crystal & space group & theory & remark & energy of mixing ΔE$_{mix}$ (reference states: Ba$_{2}$AlBiO$_{6}$ and Pb$_{2}$AlBiO$_{6}$, both in space group Fm$\bar{3}$m) [meV/atom] \\
\hline
cubic BaPbAlBiO6 & F-43m, cubic & DFT-PBEsol & doubtful: the cell and its end members may not have kept one structure & -1.149 \\